First-principles data

| crystal | symmetry | case | functional | result |
|---|---|---|---|---|
| monoclinic ordered Cd0.5Zn0.5Se0.75Te0.25 | C2, #5 | arsenic at the tellurium position, 1/4 substitution | r²SCAN | unit-cell edge length a 13.29 angstrom; b-axis length 5.976 angstrom; cell length c 5.982 angstrom; mean distance between the dopant and its 4 nearest neighbours 2.510 angstrom; volume change per atom -1.497 % |
| tetragonal Sc2PdAu intermetallic | P4/mmm, #123 | (110) slab, 7.0-Å-thick slab | HSE | DOS near E_F (about ±0.2 eV) 0.516 states/eV per atom |
| NaVO2F2 | P21 | - | DD-RSH-CAM | calculated largest gap near E_F 6.554 eV; calculated energy gap between occupied and unoccupied states 6.554 eV |
| orthorhombic RuRh2NiAl4 intermetallic | Amm2, #38 | neutral missing aluminum atom (site 1 of 2), 32-atom host supercell | r²SCAN | average outward relaxation of the first-neighbor shell around the defect -0.004 angstrom; largest host-atom relaxation distance 0.048 angstrom |
| hexagonal WRh3 intermetallic | P63/mmc, #194 | zirconium at the tungsten position, 1/6 substitution | PET-MAD-S 1.6 (machine-learned potential) | ΔE_sub -2.09 eV |
| tetragonal CsRbCaCl4 (cesium rubidium calcium chloride) | I4mm, #107 | (100) slab, 8.0-Å-thick slab | GGA-PBEsol | surface energy σ 0.18 J/m² |
| Al2BP3 | - | (100) film, about 7 Å thick (on the ordered crystal's own axes), with Sb for the outermost P | r²SCAN | conduction band minimum below the vacuum level 4.73 eV |
| Cs2TlRuF6 | Fm-3m | (110) surface, 9.8 Å film | r²SCAN+D3(BJ)-ATM | magnetic moment per atom 0.10 μB per atom |